Simulation summary

[GGA-PBE] TiBO3 (C2/c): magnetization M = 0.00 Bohr magnetons per atom